Computed values

Compound	Space group	System	Functional	Remark	Result
H2CuSe2O6	P21/c, no. 14	-	PBEsol+DMFT	not the ground state	largest lasting moment of a d shell in the paramagnet 0.921 μB; largest instantaneous moment of a d shell 0.969 μB
Mn3PtN	P-4m2, no. 115	neutral platinum antisite on the manganese site (site 2 of 2), 40-atom supercell	PBEsol+DMFT	-	largest lasting moment of a d shell in the paramagnet 3.602 μB; largest instantaneous moment of a d shell 3.766 μB
HfTi6Sn4	R-3m, no. 166	-	PBEsol+DMFT	-	largest lasting moment of a d shell in the paramagnet 0.333 μB; largest instantaneous moment of a d shell 1.685 μB; mass enhancement of the quasiparticles 1.331
Ni4Cu5	I4/mmm, no. 139	-	PBEsol+DMFT	-	largest lasting moment of a d shell in the paramagnet 0.241 μB; largest instantaneous moment of a d shell 0.996 μB; mass enhancement of the quasiparticles 1.900
Al2VO5	Cmcm	(001) surface, 14.3 Å film	PBEsol+DMFT	-	largest lasting moment of a d shell in the paramagnet 1.012 μB; largest instantaneous moment of a d shell 1.592 μB
MnCo2Al	Fm-3m	Si substituting for Al, 1 in 8	PBEsol+DMFT	-	largest lasting moment of a d shell in the paramagnet 3.316 μB; largest instantaneous moment of a d shell 3.521 μB
VS2N3Br2	P-1, no. 2	-	PBEsol+DMFT	-	largest lasting moment of a d shell in the paramagnet 0.068 μB; largest instantaneous moment of a d shell 1.608 μB
cubic perovskite strontium ferrate(IV)	Pm-3m, no. 221	lanthanum dopant on a strontium site, substituted fraction x = 1/7	PBEsol+DMFT	-	largest lasting moment of a d shell in the paramagnet 3.818 μB; largest instantaneous moment of a d shell 3.970 μB
ThCr2Si2-type ErFe2Ge2	I4/mmm	-	PBEsol+DMFT	-	largest lasting moment of a d shell in the paramagnet 0.692 μB; largest instantaneous moment of a d shell 1.860 μB; mass enhancement of the quasiparticles 1.767
Cr2AlC MAX phase	P63/mmc	Re substituting for Al, 1 in 8	PBEsol+DMFT	-	largest lasting moment of a d shell in the paramagnet 0.513 μB; largest instantaneous moment of a d shell 2.004 μB
FeCo5(110) slab	P4/mmm, no. 123	6.9 Å slab	PBEsol+DMFT	-	largest lasting moment of a d shell in the paramagnet 2.598 μB; largest instantaneous moment of a d shell 2.803 μB
LaRhBN	P4/nmm	(001) surface, 14.9 Å film	PBEsol+DMFT	-	largest lasting moment of a d shell in the paramagnet 0.000 μB; largest instantaneous moment of a d shell 1.222 μB; mass enhancement of the quasiparticles 1.021
orthorhombic MnCoGe(010) slab	-	3.7 Å slab	PBEsol+DMFT	-	largest lasting moment of a d shell in the paramagnet 3.558 μB; largest instantaneous moment of a d shell 3.709 μB
SnZnCrSe4	Imma, no. 74	-	PBEsol+DMFT	-	largest lasting moment of a d shell in the paramagnet 3.623 μB; largest instantaneous moment of a d shell 3.796 μB
Fe2NiB2	Immm, no. 71	-	PBEsol+DMFT	-	largest lasting moment of a d shell in the paramagnet 1.053 μB; largest instantaneous moment of a d shell 1.982 μB; mass enhancement of the quasiparticles 2.331
1T-vanadium disulfide	-	-	PBEsol+DMFT	-	largest lasting moment of a d shell in the paramagnet 0.453 μB; largest instantaneous moment of a d shell 1.842 μB; mass enhancement of the quasiparticles 1.439
Sc2Mn2O7	Fd-3m	Y substituting for Sc, 1 in 8	PBEsol+DMFT	-	largest lasting moment of a d shell in the paramagnet 2.971 μB; largest instantaneous moment of a d shell 3.175 μB
ordered NbW2.5Mo2.5	C2/m, no. 12	rhenium dopant on a tungsten site (next to 3 Mo, 2 Nb and 3 W), with 20% rhenium	PBEsol+DMFT	-	largest lasting moment of a d shell in the paramagnet 0.056 μB; largest instantaneous moment of a d shell 1.734 μB
MoMnGaC	P-3m1, no. 164	-	PBEsol+DMFT	-	largest lasting moment of a d shell in the paramagnet 1.603 μB; largest instantaneous moment of a d shell 2.409 μB
CaTiGe2O7	C2	-	PBEsol+DMFT	-	largest lasting moment of a d shell in the paramagnet 0.000 μB; largest instantaneous moment of a d shell 1.154 μB
Cu3GeO4	Pmn21, no. 31	-	PBEsol+DMFT	-	largest lasting moment of a d shell in the paramagnet 0.003 μB; largest instantaneous moment of a d shell 0.218 μB; mass enhancement of the quasiparticles 1.000
inverse Heusler Mn2FeGa(110) slab	F-43m, no. 216	8.0 Å slab	PBEsol+DMFT	-	largest lasting moment of a d shell in the paramagnet 3.216 μB; largest instantaneous moment of a d shell 3.442 μB
NiSeO3	Pnma	-	PBEsol+DMFT	not the ground state	largest lasting moment of a d shell in the paramagnet 1.889 μB; largest instantaneous moment of a d shell 1.921 μB
Pt2NiZn	P4/mmm	-	PBEsol+DMFT	-	largest lasting moment of a d shell in the paramagnet 0.376 μB; largest instantaneous moment of a d shell 1.036 μB